First-principles data

Within r²SCAN, CdZnSn2N4 (space group Pmn21) is found to have a V/N of 14 Å3/atom.
Cr8PaSn8As7O48 (space group C2) was studied in r²SCAN+U, where its V/N equals 11 Å3/atom.